Calculated properties

r²SCAN+rVV10 gives ZrPtSe₄ (space group P2/m) a bulk modulus B of 35 GPa.

MACE-MPA-0 (machine-learned potential) predicts that CsCl-type RuSi (space group Pm-3m) (on the lattice of RuAl) has a bulk modulus B of 178 GPa.